DFT results

1. moissanite-6H (silicon carbide), nitrogen atom occupying a carbon lattice site (N<sub>C</sub>) (site 2 of 3), 1 out of 24: GGA-PBE (remark: doubtful) ΔE<sub>sub</sub> -0.09 eV
2. Ti3WSi8 [Pm], Al substituting for Si (next to 4 Si and 4 Ti), 1 in 32: r²SCAN (remark: doubtful: it includes the strain energy of another functional's geometry) ΔE<sub>sub</sub> -0.28 eV
3. Sn<sub>2</sub>S<sub>3</sub>Se [R-3m], bismuth atom occupying a selenium lattice site (Bi<sub>Se</sub>), 1 out of 4: GGA-PBEsol (remark: doubtful) ΔE<sub>sub</sub> 1.47 eV
4. LaYO3 [P-3m1], N substituting for O (next to 4 Y), 1 in 18: r2SCAN+D3(BJ)-ATM (remark: doubtful: it includes the strain energy of another functional's geometry) ΔE<sub>sub</sub> 5.81 eV
5. Ga<sub>4</sub>Se<sub>3</sub>S [P3m1], mercury atom occupying a gallium lattice site (Hg<sub>Ga</sub>) (site 2 of 4), 1 out of 16: SevenNet-l3i5+D3(BJ) (machine-learned potential) ΔE<sub>sub</sub> 1.29 eV
6. In<sub>3</sub>GaTe<sub>2</sub>Se<sub>2</sub> [P3m1], bromine atom occupying a selenium lattice site (Br<sub>Se</sub>) (next to 3 Ga), 1 out of 8: PBE+D3(BJ) (remark: doubtful) ΔE<sub>sub</sub> 0.23 eV
7. ScGe<sub>2</sub>SbTe<sub>5</sub> [P3m1], gallium atom occupying a germanium lattice site (Ga<sub>Ge</sub>) (site 2 of 2), 1 out of 8: rev-vdW-DF2 ΔE<sub>sub</sub> -0.08 eV
8. TaNb<sub>3</sub>N<sub>4</sub> [Cm], oxygen atom occupying a nitrogen lattice site (O<sub>N</sub>) (next to 6 Nb), 1 out of 12: MACE-MPA-0 (machine-learned potential) ΔE<sub>sub</sub> -0.62 eV